{"compound": "Si", "system": "pair made of a substitutional gold atom and a substitutional nitrogen atom (Au_Si–N_Si), spin magnetic moments of 2 and 1 μB in charge states 0 and -1, respectively", "method": "HSE06", "remark": "the spin is unsure; such values missed their lab check", "PL FWHM (0 K, electron capture, initial charge 0) [eV]": 0.10, "0 K emission peak width (FWHM) for capture of a VBM hole by the -1 charge state [eV]": 0.12}
{"compound": "monoclinic HfO2", "space_group": "P21/c", "system": "vacancy of O next to a vacancy of O, on the O site with 4 Hf neighbours at a mean 2.20 Å and the O site with 3 Hf neighbours at a mean 2.08 Å, net spin 1 μB at charge +1 and 0 μB at charge 0", "method": "HSE06", "remark": "such values missed their lab check", "PL FWHM (0 K, electron capture, initial charge +1) [eV]": 0.43}